When Co2Fe3Mn3Zr4 (02-21) (R-3m, rhombohedral) is calculated with r²SCAN, the E_surf is 2.25 J m⁻².